DFT results

Task: estimate the HSE06 (relaxed in HSE06) result for hydrogen interstitial (H_i) in amorphous In2O3 (EF at CBM, ½H2 as reference state, 180-atom structure no. 7) (remark: a learned potential made the glass; not checked against measurements; includes a lasting rearrangement of the glass).
Answer: lowest formation energy over all sites for a hydroxyl next to two trapped electrons at charge -1 0.22 eV

Task: estimate the ωB97X-D3(BJ) result for the gas-phase reaction Ru(C2H5)Cp(CO)2 + SiH(NH2)3 → RuHCp(CO)2 + Si(NH2)3(CH2CH3) (second reactant: a molecular model of a hydride on nitride; surface modeled: silicon nitride).
Answer: activation entropy ΔS‡ at 298 K and 1 bar for the singlet pathway from isolated reactants -196.1 J/(mol K) and ZPE(TS) − ΣZPE(isolated reactants) for the singlet path 1.2 kJ/mol

Task: estimate the PBEsol result for ZnO (wurtzite), Cd content 25% of cation sites ((0001) thin film under +2% biaxial strain, one quasirandom Zn36Cd12O48 supercell) (remark: the same calculation in r2SCAN+rVV10 missed its lab check; the gap is narrow, which makes responses unsure).
Answer: ε∞ perpendicular to c 6.73 and extraordinary component of the high-frequency dielectric tensor, E ∥ c 6.38

Task: estimate the B3LYP-D4/C-PCM result for the fifth intermediate in the aqueous cleavage of the Si-N bond of Si(NHSiH3)2F-NHSiH3 (a cluster model of silicon nitride) by water (helped by H2SO4) (3 further explicit waters, etchant at 1 mol/L, its parts already together, associative path; at this point: adduct).
Answer: Si–N distance to the leaving group 1.776 Å

Task: estimate the LAK on r²SCAN geometries result for an O atom (neighbours Zn at 1.93 Å (which has 4 O), In at 2.01 Å (3 O), In at 2.12 Å (5 O); 2.68 Å from the defect) at an O vacancy (charge +1; the missing O was bonded to 3 In and 1 Zn; nearest metals In at 1.6 Å, In at 2.0 Å, In at 2.8 Å, Zn at 2.8 Å and Zn at 3.3 Å) in a-InGaZnO4 (low density, 5.24 g/cc) (remark: a learned potential made the glass; this form is never the stable one in HSE06).
Answer: integrated s spin density within the atom's PAW sphere 0.005 electrons and spin-up minus spin-down p occupancy of the atom's PAW sphere 0.093 electrons

Task: estimate the TASK result for a Si dangling bond (backed by three C) with P in place of the Si near the interface of SiO2 on the polar faces of 4H-SiC (model 3) (0.7 Å into the 4H-SiC from interface 1, the Si face, (0001), of 4H-SiC against SiO2) (remark: one site in one model; the same calculation in HSE06 missed its lab check).
Answer: Et − Ev (+1/0), 4H-SiC 0.36 eV

Task: estimate the r²SCAN + Boltzmann transport with a constant mean free path result for Lu8Te in P-62m (relaxed using the r2SCAN functional) (remark: not checked against measurements).
Answer: orbital contribution to the transverse MR ratio (3-axis avg., B·λ = 100 T·nm) 1.9 %, orbital contribution to the transverse MR ratio (3-axis avg., B·λ = 1000 T·nm) 58 %, orbital Δρ∥/ρ0 averaged over three axes at Bℓ = 100 T·nm 0.78 % and orbital Δρ∥/ρ0 averaged over three axes at Bℓ = 1000 T·nm 20 %

Q: What does HSE06 give for a Ga vacancy with added H near the interface of amorphous SiO2 on amorphous InGaZnO4 (model 2) (2.4 Å from interface 1 on the amorphous InGaZnO4 side) (remark: one site in one model; the defect moves or rebonds away from this site; includes a wider rearrangement of the stack; not checked against measurements)?
A: The H binding energy at fixed charge state q = 0 (free-atom reference, positive = bound) is 4.42 eV and the E_bind of H (isolated-atom reference, positive = stable against loss of the atom), EF at the amorphous InGaZnO4 CBM is 3.58 eV.

Task: estimate the r²SCAN+rVV10 with HSE06 band edges result for Se on P's site in zinc-blende InP in F-43m (in the growth that favours it most, with chemical potentials relative to the elements of -1.31 eV for Se and -0.71 eV for P) (remark: not checked against measurements).
Answer: defect formation energy ΔHD,q (q = +1, EF = EV) -0.80 eV and midgap formation energy -0.09 eV

Q: What does B3LYP-D4/C-PCM with no outer waters give for C2H5NO2 in aqueous solution (singlet, protonated at amine N; ligand, in any protonation state: glycinate)?
A: The highest vibrational wavenumber in the harmonic approximation is 3501 cm⁻¹.

Task: estimate the PBEsol result for fluorine on the arsenic site in cubic AsB in F-43m (spin-1/2 defect with net charge -1, F in an off-center position).
Answer: shortest F–B distance among the neighbors of F and of its initial site 1.40 Å, F–B stretching force constant for the nearest B among the neighbors of F and of its initial site 20.9 eV/Å², fluorine–boron separation (2nd–3rd closest B atoms neighbouring F or its initial position) 2.58 Å, longitudinal force constant between F and each of the 2nd to 3rd nearest B atoms neighboring it or its starting site 0.4 eV/Å², F–B distance (4th nearest B among the neighbors of F and of its original site) 2.62 Å and radial force constant for the 4th shortest F–B contact (counting B atoms neighbouring F or its unrelaxed site) 1.4 eV/Å²

Task: estimate the r²SCAN on r²SCAN+rVV10 geometries result for a C atom (in C6MoO6; bonded to O and Mo, and to N of the surface) of reacted Mo(CO)6 (turned into C6H2MoNO6 (with NH2 from the slab, on Si)) on a-Si3N4 with 4.3 NH2/nm² and 4.3 NH/nm² (adsorbate coverage of 0.86 per nm²) (remark: one small patch, and a learned potential made the glass; the surface is metastable, as it has a lower form; other products may be lower; less sure, as electrons probably drifted into a level that the hole pulls down).
Answer: Bader charge on C in the core-hole state, including the charge of the hole 0.11 e and extra electrons in the adsorbate's Bader volumes with the core hole relative to the ground state (overestimate of charge transfer) 0.87

Q: What does r2SCAN give for near-interface V_N, Si3N4 on the polar faces of Al0.25Ga0.75N (in Al0.25Ga0.75N, 5.8 Å from interface 2 (Al0.25Ga0.75N (000-1), N face, against Si3N4), 2 Al + 2 Ga neighbours) (remark: one site in one model; the same calculation in HSE06 missed its lab check)?
A: The +3/+2 CTL relative to the Al0.25Ga0.75N VBM is 0.28 eV and the +2/+1 CTL relative to the Al0.25Ga0.75N VBM is 0.39 eV.

Task: estimate the ωB97M(2)//PBE0-D3(BJ) result for the gas-phase reaction SiI3OCH(CH3)2 → SiI2OCH(CH3)2 + I (remark: not checked against measurements).
Answer: enthalpy change for the reaction at 298 K 297.5 kJ/mol

Q: What does r2SCAN give for a Zn atom (bonded to 4 O; 3.83 Å from the defect) at an O vacancy (charge +2; the missing O was bonded to 1 In, 1 Ga and 1 Zn; nearest metals Zn at 2.2 Å, In at 2.2 Å, Ga at 2.3 Å, Zn at 3.3 Å and In at 3.4 Å) in amorphous In-Ga-Zn oxide (In:Ga:Zn = 4:2:3) (remark: such values missed their lab check; a learned potential made the glass)?
A: The electric quadrupole interaction constant C_Q(⁶⁷Zn) is -18.1 MHz and the quadrupolar asymmetry is 0.11.

Task: estimate the LAK on r²SCAN geometries result for a Ga atom (bonded to 4 O; 3.90 Å from the defect) at interstitial H (charge -1; as H on metal; nearest metals Zn at 1.7 Å, In at 1.9 Å, Zn at 2.7 Å, Ga at 2.9 Å and Zn at 3.4 Å) in amorphous mixed oxide of indium, gallium and zinc in the atomic proportions 1:1:2 (remark: such values missed their lab check; a learned potential made the glass; usually not the lowest form at this charge; includes a lasting rearrangement of the glass).
Answer: C_Q (e²qQ/h) of ⁷¹Ga 14.7 MHz

Q: What does PBEsol on r²SCAN geometries give for vacancy-assisted titanium migration in NTa in P-6m2 (substitutional on the Ta site, paired with V_Ta) (remark: not checked against measurements)?
A: The binding energy of the solute–vacancy pair (positive values mean binding) is 0.07 eV.

Q: What does LAK with a full core hole on r²SCAN geometries give for an O atom (neighbours In at 2.08 Å (which has 5 O), In at 2.11 Å (6 O), In at 2.16 Å (6 O)) in amorphous mixed oxide of indium, gallium and zinc in the atomic proportions 10:1:1 (defect-free, melt-quenched sample 2, broadened by 1 eV, energy scale aligned to the experimental peak of ZnO) (remark: not checked against measurements; a learned potential made the glass)?
A: The O K-edge XAS peak cross-section (1st of 2 peaks) is 0.95 Mb and the O K-edge XAS intensity at the top of peak 2 of 2 (as a cross section) is 0.85 Mb.

Q: What does PBEsol ΔSCF on r²SCAN+rVV10 geometries give for a C atom (in C3H8HfN; bonded to 2 H, N and C) of the adsorbed product of the step O-H* + (O)2Hf(NEtMe)2* → (O)3Hf(NEtMe)* + HNEtMe (earlier: Hf(NEtMe)4 binds at O-H and loses NEtMe as HNEtMe, then the grafted group loses NEtMe as HNEtMe to another O-H) on surface-hydroxylated (0001) α-Al2O3 (areal density of bridging OH = 15.3 nm⁻²) (adsorbate coverage of 0.73 per nm²) (remark: not checked against measurements; the product may have lower forms)?
A: The ΔBE(C 1s) vs. gas-phase TEMAHf (reference C bonded to 2 H, N and C) is -1.03 eV.

Task: estimate the RPBE on rescaled rev-vdW-DF2 geometries result for substitutional C at the Ni site 0.7 Å below the Si-terminated NiSi2(111) surface (off-site relaxation of C) (remark: the same calculation in rev-vdW-DF2 missed its lab check on pure metals; reference state: a whole plane shifted sideways, so it may depend on the slab's size).
Answer: E_segr from a like site at 3.8 Å depth to this site (negative if exothermic) -0.24 eV

Task: estimate the r²SCAN+SOC result for Au2Y in I4/mmm (relaxed using the r2SCAN functional).
Answer: mean Fermi velocity vF 7.57 ×10⁵ m/s

Q: What does PBE0-D3(BJ)/SMD//B3LYP-D4 with no outer waters and a literature proton hydration energy give for the aqueous equilibrium [Ti(H2O)7]⁴⁺ ⇌ [Ti(OH)(H2O)5]³⁺ + H2O + H⁺ (remark: the same calculation in ωB97M-V/SMD missed its lab check; the method's mean absolute error on like measurements is 4.1 log units)?
A: The pKa value at 25 °C is -23.8.

Q: What does PBEsol give for rutile-type TiO2 with 4 Sc and 4 Sb substituted on the Ti sublattice per 8-formula-unit cell (lowest arrangement found, stress-free, space group Cmmm, the ideal rutile cell's axes a ≤ b) (remark: not checked against measurements)?
A: The a-axis lattice constant is 4.767 Å, the b-axis length is 4.767 Å, the lattice constant c is 3.140 Å, the Vf.u. is 35.63 Å3 and the max(abs(α − 90°), abs(β − 90°), abs(γ − 90°)) is 2.4 °.

Task: estimate the PBEsol on r²SCAN+rVV10 geometries result for a proton bound to O at the 180° domain wall on (100) in polar orthorhombic (Pca21) HfO2 (with the tetragonal pattern reversed and the polar layers in register, charge +1, defect at (0.25, 0.75, 0.25) of the non-polar parent's cell, 3-fold O site, one defect per 51 Å² of wall) (remark: not checked against measurements; uncorrected for its images' field, which can attract the wall).
Answer: binding energy of the defect to the domain wall, positive for attraction 0.337 eV and magnitude of the energy change of the defect from one domain to the other 0.002 eV

Q: What does r²SCAN+rVV10 give for Hf(NMe2)4 adsorbed on fluorinated monoclinic HfO2(-111), with 18.3 F per nm² (molecular adsorbate, areal density 0.76 nm⁻²) (remark: the surface is metastable, as it has a lower form; a bond of the surface opens)?
A: The total Bader charge summed over the adsorbate atoms, net of nuclear charge is 0.46 e and the adsorption-induced change in vacuum level, ΔE_vac is -2.29 eV.

Task: estimate the HISS result for interstitial Mo in wurtzite GaN in P63mc (net spin 3 μB at charge +3 and 2 μB at charge +2) (remark: from an extrapolated curve; such barriers missed their lab check, and real ones can be far lower).
Answer: classical barrier for electron capture at charge state +3 (configuration-coordinate diagram) 0.79 eV

Task: estimate the HSE06 on r²SCAN geometries result for silicon-doped R3m InGaZnO4 with a dopant concentration of 3.1×10²¹ cm⁻³ (25% of the zinc sites) (Ga/Zn layer-ordered crystal, periodic neutral dopants, pristine r2SCAN cell, no SOC) (remark: not checked against measurements).
Answer: dopant-induced CB edge shift (host-core reference) -0.682 eV, spectral weight retained by the conduction band edge 95 % and Si character at the bottom of the conduction band 1.6 %

Task: estimate the transition-state theory on r²SCAN+rVV10 result for the reaction Si-C + H2 → Si-H + H-C of one molecule with one Si-C bond in hydrogen-free a-SiOC containing 9 at.% carbon (Si42C10O64 cell) (one typical bond, r(Si–C) = 1.89 Å, CN(attacked Si) = 2 O + 2 C, CN(leaving C) = 4 Si, θ at C = 84°, 103°, 112° relative to the bond) (remark: not checked against measurements; the glass is a bond-switching model; other bonds change too; no tunnelling or back reaction).
Answer: log10 of the pre-exponential factor in s⁻¹ at 25 °C, including the zero-point contribution 11.5, log10(k/s⁻¹) at 400 °C, with the molecule already next to the bond -9.7, common logarithm of the rate per bond in s⁻¹ at sorption equilibrium with 1 bar of gas at 400 °C -17.3, log10 of the pre-exponential factor in s⁻¹ at 400 °C, including the zero-point contribution 11.5, log10(k/s⁻¹) at 900 °C, with the molecule already next to the bond -0.8 and common logarithm of the rate per bond in s⁻¹ at sorption equilibrium with 1 bar of gas at 900 °C -7.2

Task: estimate the r2SCAN result for the F-43m GaAs host with silicon incorporated at 3.7% of the gallium lattice positions (8.1×10²⁰ cm⁻³) (periodic dopants in the neutral charge state, lattice vectors of the r2SCAN-relaxed undoped host, spin-orbit effects omitted) (remark: the same calculation in HSE06 missed its lab check; the sampled k-points may miss some valleys).
Answer: Fermi energy EF above the valence-band maximum (VBM) 1.622 eV, shift of the absorption edge to higher energy 0.739 eV, electron effective mass from the plasma frequency 0.206 mₑ and unscreened plasma frequency 2.33 eV

Task: estimate the RPBE on rescaled r²SCAN geometries result for a free-standing (111) slab, 0.62 nm thick, of Cu in Fm-3m (slab of 3 atomic layers, ordered Cl adlayer (9 atoms/nm²) on the top surface, 300 K, transport along [10-1]) (remark: not checked against measurements; the adsorbed atoms are so close that they probably repel and overlap).
Answer: ballistic Landauer conductance per width 7.20 G₀/nm, area-normalized ballistic conductance 0.877 ×10¹⁵ S/m², (G_bal/A)/(G_bal/A)_bulk 0.784, σ/σ_bulk in the constant relaxation time approximation with τ = τ_bulk 0.559 and ballistic conductance relative to the clean film along the same crystal direction 0.723

Q: What does one-shot HSE06 on r²SCAN+rVV10 orbitals and geometries give for a freestanding (111)-oriented Hf0.5Zr0.5O2 thin film 2 cation layers thick, cut from the ferroelectric orthorhombic Pca2_1 phase (polarization along c, alternating Hf and Zr planes, 1×2 supercell, 1 O²⁻ moved from the negative to the positive surface per 91 Å² cell) (remark: this method missed its lab check; it may have no barrier to the lower form; only metastable; the k-mesh can miss a band edge)?
A: The IE from the bulk valence band edge (P⁺ face) is 8.12 eV and the IE from the bulk valence band edge (P⁻ face) is 7.70 eV.

Q: What does rev-vdW-DF2 give for an adsorbed layer of carbon atoms on ScSi(010) (Sc/Si-terminated, unit cell with c < a < b) (lateral cell area: 1.16 nm²) (remark: not checked against measurements; the surface itself rearranges; may be far too high, as forms that rebuild the surface were set aside)?
A: The average formation energy per adsorbed species at 10.3 per square nanometre, relative to CH4 and H2 in the gas phase is 2.05 eV.